First-principles data

compound	space group	system	theory	remark	result
Rh (metallic rhodium)	#225	sheared along [1-10] on (110), cell otherwise free to relax	DFT-r2SCAN	run without spin, though a magnetic state lies lower at the highest stress; past the first instability in r2SCAN	Rh–Rh distance for the most elongated Rh–Rh neighbor pair under 17.5% shear strain 2.832 angstrom; Rh–Rh distance for the most elongated Rh–Rh neighbor pair under 21% shear strain 2.867 angstrom; Rh–Rh distance for the most elongated Rh–Rh neighbor pair under 22.5% shear strain 2.883 angstrom; Rh–Rh distance for the most elongated Rh–Rh neighbor pair under 24.5% shear strain 2.905 angstrom; Rh–Rh distance for the most elongated Rh–Rh neighbor pair under 28% shear strain 2.952 angstrom
clean, distorted cubic TaN(100) surface	-	Cl atom (bonded to Ta of the surface; one of 2 alike) of reacted GeCl4 (split into Cl2Ge (on Ta) and 2 × Cl (on Ta)), coverage 0.65 × 10¹⁴ cm⁻²	RPBE ΔSCF on r2SCAN+rVV10 geometries	its lab check passed, but had no case like this; the thin slab distorts; the surface is metastable, as it has a lower form; the slab is probably too thin, so it may be 0.4 eV off; other products may be lower	Cl 2p3/2 core-level binding energy relative to EF (calibrated against one experimental peak) 198.39 eV
amorphous In-Ga-Zn-O (In:Ga:Zn = 1:3:6)	-	O atom (neighbours Ga at 1.87 Å (which has 4 O), Ga at 1.94 Å (4 O), Zn at 2.02 Å (4 O), In at 2.28 Å (6 O)), defect-free, melt-quenched sample 6, broadened by 1 eV, energy scale aligned to the experimental peak of ZnO	r2SCAN with half a core hole	not checked against measurements; a learned potential made the glass	O K-edge absorption cross section at the 1st of 2 peaks 0.96 Mb; O K-edge XAS peak cross-section (peak 2 of 2) 1.31 Mb
CO adsorbed on β-Si3N4(0001) with 6.0 Si-H and 6.0 NH per nm²	-	coverage 0.67 per nm², intact	r2SCAN+rVV10	-	surface deformation energy 0.00 eV; distortion energy of the adsorbate, E_dist,ads 0.00 eV; E_int between the deformed adsorbate and surface -0.14 eV; adsorption energy contribution from nonlocal vdW correlation -0.09 eV; adsorption-induced change in zero-point energy 0.02 eV; highest harmonic vibrational frequency of the adsorbate 2186 cm^-1
Cl/In0.5Ga0.5As(110) with 2.7 Cl atoms nm⁻² adsorbed on the originally clean surface	-	removal of one surface atom as GaCl3(g), 1.46 nm² surface cell	HSE06//r2SCAN+rVV10	not checked against measurements; a rebuilt layer, which a real surface needn't reach; an upper bound; the alloy is an ordered stand-in	ΔE_removal at the most favorable site found, with any ligands drawn from the surface 2.40 eV
zinc blende gallium(III) phosphide	-	nearest-neighbor V_Ga–Si_Ga pair, charge 0, spin 1, about Cs symmetry, nucleus: P with 3 Ga at 2.33 to 2.35 Å, 3.59 Å from the atom with the most spin	DFT-HSE06	-	Voronoi spin population of the atom 0.153 electrons; Ns↑ − Ns↓ in the atom's PAW sphere 0.018 electrons; p-projected spin magnetization within the atom's PAW sphere 0.079 electrons; atomic d spin population ρd (PAW sphere) 0.001 electrons
[Bi(C2O4)(OH)(H2O)3] species in an aqueous medium	-	pentagonal pyramidal, singlet, ligand bound by 2 carboxyl O; ligand, in any protonation state: oxalate	B3LYP-D4/C-PCM with 12 explicit outer waters	-	average distance from bismuth to the coordinated carboxyl oxygen 2.407 angstrom; ⟨r(Bi–OOH)⟩ 2.144 angstrom; average Bi–O distance to the coordinated water molecules 2.525 angstrom; total number of HBs donated to the outer solvating waters 6; number of solute–outer water hydrogen bonds with the solute as acceptor 5
2H-WSe2	P63/mmc	P on Se's site, 2H polytype, at the measured lattice, charge -1, C3v symmetry, local vibrational mode: the 2nd highest of 2, 2-fold degenerate	RPBE	-	harmonic frequency 330 cm^-1
isolated Co_ad on Ag(111) (biaxial tension, ε = 1.5%)	-	-	r2SCAN+rVV10	not checked against measurements	Ea for hopping along the fast-diffusion direction 0.055 eV
indium zinc oxide (amorphous, 2 In per 1 Zn)	-	O atom (bonded to 3 In and 2 Zn; 3.30 Å from the defect) at an O vacancy (charge +2; the missing O was bonded to 3 In and 1 Zn; nearest metals In at 2.0 Å, Zn at 2.4 Å, In at 2.5 Å, In at 2.6 Å and Zn at 3.2 Å)	LAK on r2SCAN geometries	such values missed their lab check; a learned potential made the glass	C_Q (e²qQ/h) of ¹⁷O -2.23 MHz
amorphous SiO2 with Si-CH3 at a density of 4.1 nm⁻²	-	one impact of a neutral 25 eV H atom, θi = 0°, aimed at a spot 0.1 Å from the highest-lying Si atom, trajectory line 1.28 Å from H lying 1.7 Å above the top and 1.40 Å from C lying 0.8 Å above the top, T = 0 K, depth counted down from the host's highest atom, negative above it	r2SCAN molecular dynamics	the pseudopotentials make the closest collision's repulsion too low; one trajectory, not a mean; a learned potential made the glass	potential energy change at 5.8 fs 12.42 eV; potential energy change at 6.4 fs 23.45 eV; potential energy change at 7.5 fs 4.63 eV; potential energy change at 8.5 fs 1.24 eV; potential energy change at 10.5 fs 0.65 eV; potential energy change at 11.5 fs 0.91 eV
amorphous In-Ga-Zn-O (In:Ga:Zn = 2:3:1)	-	O atom (bonded to 4 In at 2.11 to 2.33 Å), quenched sample no. 7, free of defects	HSE06 on r2SCAN geometries	such values missed their lab check; a learned potential made the glass	C_Q (e²qQ/h) of ¹⁷O -1.72 MHz